Compound, Symmetry, Case, Theory, Calculated band gap Eg [eV], measured
ScAlN2, P3m1, -, HSEsol, 4.35, -
MgSn2ZnO4, "P4/nmm, tetragonal", -, r2SCAN+rVV10, 1.61, -
In2AlGaP3As, "Cm, monoclinic", -, HSE06+D3(BJ)-ATM, 1.66, -
PtAs2, I4/mmm, -, rSCAN, 0.00, "PtAs2 (Pa-3): band gap = 0.5 eV (ceramic, thermal gap, approximate, resistivity vs temperature)"
ScAuGe, "P6_3mc, hexagonal", "(11-20) plane strained biaxially by +3%, remaining dimensions unchanged", SCAN, 0.00, -
LiTl2InF6, "Fm-3m, cubic", -, LDA, 3.86, -
VPtTe4, "P2/m, monoclinic", "(100) biaxial strain, ε = +3%", r2SCAN+rVV10, 0.00, -
CdHg5S6, "P1, triclinic", -, PBEsol, 1.06, -
Si2CGe, "Pm, monoclinic", -, rev-vdW-DF2, 0.00, -
AgAu3InBi, "P-6m2, hexagonal", keeping the AgCu3InBi lattice, PBE, 0.00, -
Ti2Ta2NbVC6, "Amm2, orthorhombic", -3% [001] uniaxial strain, r2SCAN, 0.00, -
BaPbTi2O6, "P4mm, tetragonal", keeping the SrPbTi2O6 lattice, GW (G₀W₀@PBE), 3.21, -